1. triclinic GaPS3Se in P1, F dopant on a Se site, defect formation energy minimized over growth conditions: r²SCAN with HSE06 band edges E_form (EF at midgap) 1.26 eV
2. BaAu2P4 in Fddd, O on P's site, in the growth that favours it most: r²SCAN with HSE06 band edges E_f(q = +1, EF = E_VBM) 2.70 eV, E_f(q = 0, EF = E_VBM) 3.28 eV, E_f(q = -1, EF = E_VBM) 3.58 eV
3. OZn, complex of a vacant O site and a Na dopant on a Zn site: r2SCAN relative energy of the most stable configuration found at 3.23 Å separation (q = +1, closest pair set to zero) 0.44 eV, relative energy of the most stable configuration found at 3.79 Å separation (q = +1, closest pair set to zero) 0.53 eV, relative energy of the most stable configuration found at 4.57 Å separation (q = +1, closest pair set to zero) 0.55 eV
4. CdTe, complex of an In dopant on a Cd site and a Ga dopant on a Cd site: HSE06 complex binding energy for Fermi level at the valence band maximum (isolated defects minus complex) -0.31 eV, complex binding energy for Fermi level in the middle of the gap (isolated defects minus complex) -0.31 eV, complex binding energy for Fermi level at the conduction band minimum (isolated defects minus complex) 0.02 eV, complex binding energy for neutral defects (isolated defects minus complex) 0.02 eV